First-principles data

PBEsol on HSE06 geometries gives the C<sub>O</sub>-Ge<sub>Zr</sub> associate in monoclinic ZrO<sub>2</sub> (charge +1, spin 1/2, on the O site with 4 Zr at a mean 2.21 Å, about C1 symmetry, nucleus: Zr with 7 O at 2.02 to 2.33 Å, 3.24 Å from the atom with the most spin) (remark: this charge is never the stable one) a ⁹¹Zr nuclear quadrupole coupling constant (NQCC) of -37.8 MHz and a Voronoi spin population of the atom of 0.013 electrons.